formula; space group; method; computed band gap [eV]
Mo4C3Si; Pmm2; PBEsol+DMFT; 0.00